Simulation summary

Compound & Symmetry & Theory & Remark & Result \\
\hline
intermetallic NiZnGa & Amm2, #38 & r²SCAN & - & ⟨V$_{Bader}$⟩(Ni) 13.0 Å^3; ⟨V$_{Bader}$⟩(Zn) 14.7 Å^3; ⟨V$_{Bader}$⟩(Ga) 16.6 Å^3 \\
RbFe2Se3 & Cmcm & r2SCAN+rVV10 & - & Rb 4p electron count per atom (filled states) 6.0; centroid of the occupied Rb 4p PDOS (E$_{VBM}$ = 0) -10.74 eV; Fe 3d electron count per atom (filled states) 6.4; centroid of the occupied Fe 3d PDOS (E$_{VBM}$ = 0) -3.15 eV; Se 4p electron count per atom (filled states) 4.8; centroid of the occupied Se 4p PDOS (E$_{VBM}$ = 0) -2.62 eV \\
cesium cobalt rhodium fluoride (CsCoRhF$_6$) & Imma, #74 & r2SCAN+U & - & density-of-states mass of conduction electrons 7.8 m_0; conduction band effective density of states N$_c$ at 300 K 5.5e+20 per cm³; splitting between the lowest CB and the next like-spin CB 0.78 eV; hole effective mass m$_p$* 13 m_0; hole DOS mass m$_{dh}$ 9.2 m_0; effective density of states in the valence band at 300 K 7e+20 per cm³ \\
intermetallic Sr$_2$PtGa$_3$ & Fmmm, #69 & r²SCAN & - & Pt 5d electron count per atom (filled states) 9.2; normalized first moment of the occupied Pt 5d projected density of states about E$_F$ -3.01 eV; Ga 4s electron count per atom (filled states) 1.3; normalized first moment of the occupied Ga 4s projected density of states about E$_F$ -6.32 eV; Ga 4p electron count per atom (filled states) 2.5; normalized first moment of the occupied Ga 4p projected density of states about E$_F$ -2.23 eV \\
Hf3Ir7Si4 & C2/m & r²SCAN & - & N_5d(E$_F$) of Hf in states/(eV·Hf atom) 0.48; N_5d(E$_F$) of Ir in states/(eV·Ir atom) 0.35; N_3p(E$_F$) of Si in states/(eV·Si atom) 0.17 \\
potassium hafnium selenide (K$_2$HfSe$_3$) & Cmcm, #63 & HSE & - & computed lowest direct bandgap 2.16 eV; computed fundamental gap including spin–orbit effects 2.14 eV; computed smallest direct gap including spin–orbit coupling (SOC) 2.14 eV \\
iridium palladium boride (IrPd$_3$B$_2$) & C2/m, #12 & r²SCAN & - & E$_{form}$ -0.25 eV per atom \\
Mg8IrIn2 & Immm & r²SCAN & - & colour parameter L* 85; a* -1; b* value -2; chroma C* 2 \\
Fe$_2$SbBr$_8$ & C2/m, #12 & r2SCAN+U+rVV10 & - & ⟨V$_{Bader}$⟩(Fe) 13.7 Å^3; ⟨V$_{Bader}$⟩(Sb) 19.4 Å^3; ⟨V$_{Bader}$⟩(Br) 37.1 Å^3 \\
iron aluminum americium sulfide (FeAlAm$_3$S$_7$) & P6$_3$, #173 & r²SCAN & - & principal component of the electric field gradient at the iron site -2.27 ×10²¹ V/m²; Fe quadrupolar asymmetry parameter η$_Q$ 0.00; principal component of the electric field gradient at the aluminum site -0.21 ×10²¹ V/m²; Al quadrupolar asymmetry parameter η$_Q$ 0.00; magnitude of C$_Q$(Al) 0.738 MHz; highest zero-field quadrupole resonance frequency of the Al nuclei 0.222 MHz \\
intermetallic VNi$_2$Ir & I$\bar{4}$m2, #119 & r²SCAN & - & average volume per atom 12.0 Å³/atom \\
barium bismuth aluminum sulfide (Ba$_2$BiAlS$_5$) & Cmc2$_1$, #36 & r2SCAN+rVV10 & - & E_above_hull 33 meV/atom; E$_{coh}$ per atom 4.55 eV per atom; D$_{calc}$ 4.67 g/cm³; formation energy E$_f$ calculated with spin–orbit coupling (SOC) -1.611 eV per atom \\
Ti3SiN4 & Pm-3m & r²SCAN & metallic, and in good metals electrons carry most of the heat & ratio of bulk to shear moduli (K/G) 1.97; longitudinal wave velocity 9.12 km/s; S-wave velocity V$_S$ 5.02 km/s; average speed of sound 5.59 km/s; T$_{Debye}$ 788 K; amorphous limit of the lattice thermal conductivity 2.4 W/m-K \\
intermetallic HfPd$_2$Zn$_2$ & C2/c, #15 & r²SCAN & - & E$_{form}$ -0.53 eV per atom \\
manganese molybdenum chloride (MnMo$_2$Cl$_{10}$) & P$\bar{1}$, #2 & r2SCAN+U+rVV10 & - & width of the fully spin-polarized energy window below the VBM 0.03 eV; E$_{CBM}$(opposite spin) − E$_{CBM}$ 1.21 eV \\
copper hafnium germanide (Cu$_2$HfGe) & Cmcm, #63 & r²SCAN & - & ρλ along the worst axis 25.6 ×10⁻¹⁶ Ω m² \\